Cu2SiSe2S (Cmc21)
functional: r2SCAN
shear elastic modulus: 34 GPa
Young's modulus: 89 GPa

GeSi2O6 (C2/c)
functional: HSE06
calculated energy gap: 6.68 eV

lead scandium telluride PbSc3Te2 (Immm)
functional: r²SCAN+rVV10
remark: 82% if the elements aren't told apart
Wulff area ratio A_{hkl}/A_total for the dominant form: 50 %

Mg2GeO4 (Fd-3m)
functional: G0W0@r²SCAN
calculated smallest vertical QP gap minus fundamental QP gap (G₀W₀ without e–h interaction): 0.00 eV

calcium nickel silicide CaNi4Si (Cmmm)
functional: r2SCAN
D_calc: 6.27 g/cm^3
decomposition energy (negative if stable): -20 meV per atom
atomisation energy per atom: 4.63 eV atom⁻¹
density of states at the Fermi level: 0.48 per eV per atom

intermetallic La3Pd4Ga7 (C2/m)
functional: r²SCAN+rVV10
net magnetization: 0.00 μB/atom

magnesium zirconium nitride Mg3Zr3N (Fd-3m)
functional: r²SCAN+rVV10
average volume per atom: 18.5 Å³/atom

intermetallic YMg2Pt (Cmcm), (001) face
functional: r2SCAN
work function: 3.20 eV

HgSnS3 (P21/m)
functional: r2SCAN
D_calc: 5.67 g/cm^3
decomposition energy (negative if stable): 40 meV per atom
atomisation energy per atom: 2.84 eV atom⁻¹

lanthanum platinum silicide La27Pt17Si (P1)
functional: r2SCAN
net magnetization: 0.01 μB/atom

hafnium nitride Hf8N5 (P-4m2)
functional: r2SCAN
average volume per atom: 14.2 Å³/atom

Sr4LaSe5 (I4/mmm)
functional: r2SCAN
B0: 50 GPa

manganese aluminum antimonide Mn2Al2Sb (C2/m), (201) face
functional: r2SCAN
E_surf: 0.89 J/m²

Sr4Cu2O7 (Cmmm), (131) surface
functional: r2SCAN
E_surf: 0.75 J/m²

1T-IrTe2, (0001) face
functional: rev-vdW-DF2
E_surf: 0.40 J/m²

lithium aluminum fluoride LiAlF4 (P21/c)
functional: r²SCAN+rVV10
net magnetization: 0.00 μB/atom

GdBN2 (R-3c), (10-11) face, against: InP
functional: HSE06, as a correction to r²SCAN+rVV10
ionization energy (HSE06): 5.76 eV
HSE06 electron affinity: 2.47 eV

Hf6Rh7Ga16 (Fm-3m), (331) surface
functional: r2SCAN
E_surf: 1.56 J/m²

Sc4GeTe4 (R-3m)
functional: r2SCAN
net magnetization: 0.00 μB/atom

Cu7FeSn4Se4S8 (P1)
functional: HSE06
calculated energy gap: 0.50 eV

OsAsSe (P21/c)
functional: r2SCAN
B0: 157 GPa

SiSeS (P21/c), phosphorus at the silicon position
functional: the study of a defect (r²SCAN+rVV10, against HSE06's band edges)
E_form (mid-gap Fermi level, growth conditions favoring the defect): 1.02 eV

NbGe (Cmcm)
functional: r2SCAN
D_calc: 8.22 g/cm^3
decomposition energy (negative if stable): 185 meV per atom
atomisation energy per atom: 5.43 eV atom⁻¹
density of states at the Fermi level: 0.65 per eV per atom

barium copper ruthenium oxide Ba7CuRu16O48 (Cm)
functional: r²SCAN+U
remark: the magnetic order is undecided
net magnetization: 0.01 μB/atom

praseodymium cobalt antimonide Pr5CoSb2 (Pnma)
functional: r²SCAN+rVV10
remark: 4f moments left out
net magnetization: 0.00 μB/atom

MgInGaTe4 (I-4), (101) surface
functional: r²SCAN+rVV10
remark: may be polar
E_surf: 0.59 J/m²

zirconium selenide ZrSe3 (P21/m)
functional: rev-vdW-DF2
formation energy: -1.09 eV atom⁻¹

magnesium niobium oxide Mg3Nb6O11 (P-3m1)
functional: r²SCAN+rVV10
shear elastic modulus: 95 GPa
Young's modulus: 246 GPa

terbium lead telluride Tb2PbTe (I41/amd)
functional: r²SCAN+rVV10
B0: 62 GPa

zirconium manganese arsenide ZrMnAs (Pnma)
functional: r²SCAN+rVV10
average volume per atom: 16.4 Å³/atom

tantalum chromium silicide Ta2Cr3Si (P63/mmc), (11-21) face, treated as non-magnetic
functional: r²SCAN+rVV10
E_surf: 3.73 J/m²

Fe6GeSi (P4/mmm)
functional: r2SCAN
mean energy for a set of vacant lattice sites: 0.74 eV